{"compound": "Pb5SnS4Se2", "space_group": "P-3m1, no. 164", "system": "+1.2% biaxial strain in the (11-20) plane", "method": "r2SCAN", "perpendicular strain ε_⊥ along the (11-20) normal [%]": -0.892}